Calculated properties

We ran r²SCAN on the ordered Sn<sub>0.5</sub>Ge<sub>0.5</sub>(001) surface (Pmma) (H-capped slab of thickness 6.2 Å) and found that its ionization energy is 5.08 eV.

We ran r²SCAN on the SrCuTaS<sub>4</sub>(010) surface (P2<sub>1</sub>/m) (8.3 Å thick film) and found that its ionization energy is 5.85 eV.